Computed values

Mo(CO)(NO)* fragmentation step giving Mo(NO)* + CO* on an Mo(321) slab | rev-vdW-DF2 (remark: this method puts whole depositions too far uphill; a ligand is bound by another atom than usual) | reaction energy (each species adsorbed separately) 0.36 eV
elementary step CH3C* + * → CH3* + C* on Ru(0001) | rev-vdW-DF2 (remark: not checked against measurements) | reaction energy (each species adsorbed separately) 0.28 eV
elementary step SiHI2* → SiHI* + I* on Si-terminated MoSi2(10-11) (hexagonal phase) | r2SCAN+rVV10//rev-vdW-DF2 (remark: not checked against measurements; the surface itself rearranges; an adsorbate has partly split) | reaction energy (each species adsorbed separately) -0.70 eV
bare NiAl(110), etch step XeF2(g) → F (on 1 Al) + XeF (on 1 Ni) (XeF2 breaking its Xe-F bond), 0.92 nm² cell | rev-vdW-DF2//r2SCAN+rVV10 (remark: not checked against measurements) | reaction energy (from the separated reactants to the product) -2.56 eV